ordered Mg₀.₅Cd₀.₅S in I4₁/amd was studied in r2SCAN, where its vibrational contribution to the free energy at 50 K equals 33 meV per atom, its vibrational contribution to the free energy at 100 K equals 30 meV per atom, its vibrational contribution to the free energy at 200 K equals 12 meV per atom, its vibrational contribution to the free energy at 298 K equals -16 meV per atom, its vibrational contribution to the free energy at 600 K equals -145 meV per atom and its vibrational contribution to the free energy at 1000 K equals -375 meV per atom. KNiAsO₄ in R-3 was studied in r²SCAN+U, where its vibrational contribution to the free energy at 50 K equals 67 meV per atom, its vibrational contribution to the free energy at 100 K equals 65 meV per atom, its vibrational contribution to the free energy at 200 K equals 55 meV per atom, its vibrational contribution to the free energy at 298 K equals 37 meV per atom, its vibrational contribution to the free energy at 600 K equals -53 meV per atom and its vibrational contribution to the free energy at 1000 K equals -227 meV per atom. Within r2SCAN, Mg(HSO4)2 in P21/c is found to have a vibrational contribution to the free energy at 50 K of 130 meV per atom, a vibrational contribution to the free energy at 100 K of 129 meV per atom, a vibrational contribution to the free energy at 200 K of 121 meV per atom, a vibrational contribution to the free energy at 298 K of 109 meV per atom, a vibrational contribution to the free energy at 600 K of 42 meV per atom and a vibrational contribution to the free energy at 1000 K of -93 meV per atom. rhombohedral LAO in R-3c was studied in r2SCAN, where its vibrational contribution to the free energy at 50 K equals 69 meV per atom, its vibrational contribution to the free energy at 100 K equals 68 meV per atom, its vibrational contribution to the free energy at 200 K equals 60 meV per atom, its vibrational contribution to the free energy at 298 K equals 45 meV per atom, its vibrational contribution to the free energy at 600 K equals -36 meV per atom and its vibrational contribution to the free energy at 1000 K equals -199 meV per atom. Within r2SCAN, CdRhF₆ in R-3 is found to have a vibrational contribution to the free energy at 50 K of 50 meV per atom, a vibrational contribution to the free energy at 100 K of 46 meV per atom, a vibrational contribution to the free energy at 200 K of 32 meV per atom, a vibrational contribution to the free energy at 298 K of 8 meV per atom, a vibrational contribution to the free energy at 600 K of -103 meV per atom and a vibrational contribution to the free energy at 1000 K of -307 meV per atom. Within r²SCAN+U, MnIn(BO₃)₂ in P-1 is found to have a vibrational contribution to the free energy at 50 K of 99 meV per atom, a vibrational contribution to the free energy at 100 K of 98 meV per atom, a vibrational contribution to the free energy at 200 K of 92 meV per atom, a vibrational contribution to the free energy at 298 K of 81 meV per atom, a vibrational contribution to the free energy at 600 K of 15 meV per atom and a vibrational contribution to the free energy at 1000 K of -123 meV per atom. MgHg2CdSe4 in I-42m was studied in r²SCAN+rVV10, where its vibrational contribution to the free energy at 50 K equals 22 meV per atom, its vibrational contribution to the free energy at 100 K equals 14 meV per atom, its vibrational contribution to the free energy at 200 K equals -16 meV per atom, its vibrational contribution to the free energy at 298 K equals -57 meV per atom, its vibrational contribution to the free energy at 600 K equals -225 meV per atom and its vibrational contribution to the free energy at 1000 K equals -508 meV per atom. Within r²SCAN+rVV10, Rb2AgCdBr5 in Cmc21 is found to have a vibrational contribution to the free energy at 50 K of 14 meV per atom, a vibrational contribution to the free energy at 100 K of 4 meV per atom, a vibrational contribution to the free energy at 200 K of -31 meV per atom, a vibrational contribution to the free energy at 298 K of -78 meV per atom, a vibrational contribution to the free energy at 600 K of -267 meV per atom and a vibrational contribution to the free energy at 1000 K of -577 meV per atom. Within r²SCAN+rVV10, LaCuTe₂ in P2₁/c is found to have a vibrational contribution to the free energy at 50 K of 18 meV per atom, a vibrational contribution to the free energy at 100 K of 11 meV per atom, a vibrational contribution to the free energy at 200 K of -18 meV per atom, a vibrational contribution to the free energy at 298 K of -58 meV per atom, a vibrational contribution to the free energy at 600 K of -227 meV per atom and a vibrational contribution to the free energy at 1000 K of -510 meV per atom. cubic Laves phase lanthanum dialuminide was studied in r2SCAN, where its vibrational contribution to the free energy at 50 K equals 32 meV per atom, its vibrational contribution to the free energy at 100 K equals 29 meV per atom, its vibrational contribution to the free energy at 200 K equals 12 meV per atom, its vibrational contribution to the free energy at 298 K equals -17 meV per atom, its vibrational contribution to the free energy at 600 K equals -146 meV per atom and its vibrational contribution to the free energy at 1000 K equals -377 meV per atom. C₁₈H₂₀CuN₄O₆ in P-1 was studied in r²SCAN+rVV10, where its vibrational contribution to the free energy at 50 K equals 209 meV per atom, its vibrational contribution to the free energy at 100 K equals 208 meV per atom, its vibrational contribution to the free energy at 200 K equals 202 meV per atom, its vibrational contribution to the free energy at 298 K equals 194 meV per atom, its vibrational contribution to the free energy at 600 K equals 148 meV per atom and its vibrational contribution to the free energy at 1000 K equals 52 meV per atom. Within r²SCAN+U, NaCo(SO4)F·2H2O in P21/m is found to have a vibrational contribution to the free energy at 50 K of 146 meV per atom, a vibrational contribution to the free energy at 100 K of 145 meV per atom, a vibrational contribution to the free energy at 200 K of 136 meV per atom, a vibrational contribution to the free energy at 298 K of 122 meV per atom, a vibrational contribution to the free energy at 600 K of 51 meV per atom and a vibrational contribution to the free energy at 1000 K of -90 meV per atom. Within r2SCAN, Na2Te2O7 in Imma is found to have a vibrational contribution to the free energy at 50 K of 67 meV per atom, a vibrational contribution to the free energy at 100 K of 66 meV per atom, a vibrational contribution to the free energy at 200 K of 56 meV per atom, a vibrational contribution to the free energy at 298 K of 39 meV per atom, a vibrational contribution to the free energy at 600 K of -49 meV per atom and a vibrational contribution to the free energy at 1000 K of -220 meV per atom. Within r2SCAN, MgMo2O7 in P21/c is found to have a vibrational contribution to the free energy at 50 K of 74 meV per atom, a vibrational contribution to the free energy at 100 K of 71 meV per atom, a vibrational contribution to the free energy at 200 K of 60 meV per atom, a vibrational contribution to the free energy at 298 K of 41 meV per atom, a vibrational contribution to the free energy at 600 K of -50 meV per atom and a vibrational contribution to the free energy at 1000 K of -226 meV per atom. Ni₄Ta₂O₉ in P-3c1 was studied in r²SCAN+U, where its vibrational contribution to the free energy at 50 K equals 66 meV per atom, its vibrational contribution to the free energy at 100 K equals 65 meV per atom, its vibrational contribution to the free energy at 200 K equals 56 meV per atom, its vibrational contribution to the free energy at 298 K equals 41 meV per atom, its vibrational contribution to the free energy at 600 K equals -44 meV per atom and its vibrational contribution to the free energy at 1000 K equals -212 meV per atom. CuMnVS₄ in Imma was studied in r2SCAN, where its vibrational contribution to the free energy at 50 K equals 42 meV per atom, its vibrational contribution to the free energy at 100 K equals 39 meV per atom, its vibrational contribution to the free energy at 200 K equals 26 meV per atom, its vibrational contribution to the free energy at 298 K equals 3 meV per atom, its vibrational contribution to the free energy at 600 K equals -108 meV per atom and its vibrational contribution to the free energy at 1000 K equals -315 meV per atom. HfMn₆Ge₆ in P6/mmm was studied in r2SCAN, where its vibrational contribution to the free energy at 50 K equals 37 meV per atom, its vibrational contribution to the free energy at 100 K equals 34 meV per atom, its vibrational contribution to the free energy at 200 K equals 19 meV per atom, its vibrational contribution to the free energy at 298 K equals -6 meV per atom, its vibrational contribution to the free energy at 600 K equals -126 meV per atom and its vibrational contribution to the free energy at 1000 K equals -343 meV per atom. BaNdCuO2(BO3) in P4bm was studied in r2SCAN, where its vibrational contribution to the free energy at 50 K equals 71 meV per atom, its vibrational contribution to the free energy at 100 K equals 69 meV per atom, its vibrational contribution to the free energy at 200 K equals 58 meV per atom, its vibrational contribution to the free energy at 298 K equals 39 meV per atom, its vibrational contribution to the free energy at 600 K equals -54 meV per atom and its vibrational contribution to the free energy at 1000 K equals -231 meV per atom. Within r2SCAN, Ca₆SnO₈ in Fm-3m is found to have a vibrational contribution to the free energy at 50 K of 58 meV per atom, a vibrational contribution to the free energy at 100 K of 57 meV per atom, a vibrational contribution to the free energy at 200 K of 49 meV per atom, a vibrational contribution to the free energy at 298 K of 32 meV per atom, a vibrational contribution to the free energy at 600 K of -56 meV per atom and a vibrational contribution to the free energy at 1000 K of -229 meV per atom. Within r²SCAN+U, CrVO₅ in Pnma is found to have a vibrational contribution to the free energy at 50 K of 78 meV per atom, a vibrational contribution to the free energy at 100 K of 77 meV per atom, a vibrational contribution to the free energy at 200 K of 68 meV per atom, a vibrational contribution to the free energy at 298 K of 53 meV per atom, a vibrational contribution to the free energy at 600 K of -29 meV per atom and a vibrational contribution to the free energy at 1000 K of -190 meV per atom. Within r2SCAN, Ni4GeSi3 in P21/m is found to have a vibrational contribution to the free energy at 50 K of 45 meV per atom, a vibrational contribution to the free energy at 100 K of 43 meV per atom, a vibrational contribution to the free energy at 200 K of 32 meV per atom, a vibrational contribution to the free energy at 298 K of 11 meV per atom, a vibrational contribution to the free energy at 600 K of -94 meV per atom and a vibrational contribution to the free energy at 1000 K of -292 meV per atom. BaCa₄Cu₂N₄ in P4/ncc was studied in r2SCAN, where its vibrational contribution to the free energy at 50 K equals 49 meV per atom, its vibrational contribution to the free energy at 100 K equals 46 meV per atom, its vibrational contribution to the free energy at 200 K equals 33 meV per atom, its vibrational contribution to the free energy at 298 K equals 10 meV per atom, its vibrational contribution to the free energy at 600 K equals -98 meV per atom and its vibrational contribution to the free energy at 1000 K equals -298 meV per atom. CaY2Se4 in Imma was studied in r²SCAN+rVV10, where its vibrational contribution to the free energy at 50 K equals 26 meV per atom, its vibrational contribution to the free energy at 100 K equals 22 meV per atom, its vibrational contribution to the free energy at 200 K equals 1 meV per atom, its vibrational contribution to the free energy at 298 K equals -32 meV per atom, its vibrational contribution to the free energy at 600 K equals -175 meV per atom and its vibrational contribution to the free energy at 1000 K equals -425 meV per atom. Within r2SCAN, calcium titanate-type magnesium aluminate is found to have a vibrational contribution to the free energy at 50 K of 86 meV per atom, a vibrational contribution to the free energy at 100 K of 85 meV per atom, a vibrational contribution to the free energy at 200 K of 81 meV per atom, a vibrational contribution to the free energy at 298 K of 72 meV per atom, a vibrational contribution to the free energy at 600 K of 11 meV per atom and a vibrational contribution to the free energy at 1000 K of -123 meV per atom. LaNiIn in P-62m was studied in r2SCAN, where its vibrational contribution to the free energy at 50 K equals 18 meV per atom, its vibrational contribution to the free energy at 100 K equals 11 meV per atom, its vibrational contribution to the free energy at 200 K equals -18 meV per atom, its vibrational contribution to the free energy at 298 K equals -58 meV per atom, its vibrational contribution to the free energy at 600 K equals -227 meV per atom and its vibrational contribution to the free energy at 1000 K equals -510 meV per atom. Ag₄SiO₄ (silver orthosilicate) in P4₂/n was studied in r2SCAN, where its vibrational contribution to the free energy at 50 K equals 57 meV per atom, its vibrational contribution to the free energy at 100 K equals 53 meV per atom, its vibrational contribution to the free energy at 200 K equals 34 meV per atom, its vibrational contribution to the free energy at 298 K equals 8 meV per atom, its vibrational contribution to the free energy at 600 K equals -111 meV per atom and its vibrational contribution to the free energy at 1000 K equals -324 meV per atom. Within r2SCAN, NbMnGe in P-62m is found to have a vibrational contribution to the free energy at 50 K of 36 meV per atom, a vibrational contribution to the free energy at 100 K of 33 meV per atom, a vibrational contribution to the free energy at 200 K of 18 meV per atom, a vibrational contribution to the free energy at 298 K of -7 meV per atom, a vibrational contribution to the free energy at 600 K of -127 meV per atom and a vibrational contribution to the free energy at 1000 K of -346 meV per atom. Ag₂ScAlO₄ in P-3m1 was studied in r2SCAN, where its vibrational contribution to the free energy at 50 K equals 63 meV per atom, its vibrational contribution to the free energy at 100 K equals 61 meV per atom, its vibrational contribution to the free energy at 200 K equals 51 meV per atom, its vibrational contribution to the free energy at 298 K equals 33 meV per atom, its vibrational contribution to the free energy at 600 K equals -58 meV per atom and its vibrational contribution to the free energy at 1000 K equals -235 meV per atom. Within r²SCAN+rVV10, Cs₆K₃GaSb₄ in P6₃/mmc is found to have a vibrational contribution to the free energy at 50 K of 11 meV per atom, a vibrational contribution to the free energy at 100 K of 1 meV per atom, a vibrational contribution to the free energy at 200 K of -37 meV per atom, a vibrational contribution to the free energy at 298 K of -87 meV per atom, a vibrational contribution to the free energy at 600 K of -284 meV per atom and a vibrational contribution to the free energy at 1000 K of -606 meV per atom. Within r2SCAN, Cs₂BeF₄ (cesium tetrafluoroberyllate) in Pnma is found to have a vibrational contribution to the free energy at 50 K of 49 meV per atom, a vibrational contribution to the free energy at 100 K of 43 meV per atom, a vibrational contribution to the free energy at 200 K of 23 meV per atom, a vibrational contribution to the free energy at 298 K of -7 meV per atom, a vibrational contribution to the free energy at 600 K of -137 meV per atom and a vibrational contribution to the free energy at 1000 K of -365 meV per atom. Cu2CrS4 in I-42m was studied in r²SCAN+rVV10, where its vibrational contribution to the free energy at 50 K equals 46 meV per atom, its vibrational contribution to the free energy at 100 K equals 43 meV per atom, its vibrational contribution to the free energy at 200 K equals 28 meV per atom, its vibrational contribution to the free energy at 298 K equals 5 meV per atom, its vibrational contribution to the free energy at 600 K equals -108 meV per atom and its vibrational contribution to the free energy at 1000 K equals -315 meV per atom. MgZr₂N in R-3m was studied in r2SCAN, where its vibrational contribution to the free energy at 50 K equals 46 meV per atom, its vibrational contribution to the free energy at 100 K equals 44 meV per atom, its vibrational contribution to the free energy at 200 K equals 32 meV per atom, its vibrational contribution to the free energy at 298 K equals 10 meV per atom, its vibrational contribution to the free energy at 600 K equals -97 meV per atom and its vibrational contribution to the free energy at 1000 K equals -297 meV per atom.